Computed values

r2SCAN meta-GGA predicts that B trapped at a vacancy in Hf in P6_3/mmc (B next to 6 Hf) has a shortest B-Hf distance of 2.26 Å, a distance of B from the nearest ideal Hf site (an occupied one) of 2.18 Å and a distance of B from the nearest vacated Hf site of 3.8 Å.